Computed values

Cl1 F1 Sn1 (Pnma) by r2SCAN+rVV10 => highest zone-centre vibrational wavenumber excluding the longitudinal-optical (LO) shift 359 cm^-1, position of the strongest Raman peak between 120 and 400 cm⁻¹ 224 cm^-1, differential Raman cross-section per unit volume of the most intense peak between 120 and 400 cm⁻¹ 629.5 10⁻⁹ per cm and steradian, total Raman scattering efficiency in the 120–400 cm⁻¹ range (excluding LO modes) 1053.5 10⁻⁹ per cm and steradian, integrated intensity of the strongest Raman peak between 120 and 400 cm⁻¹ relative to the whole spectrum 44 %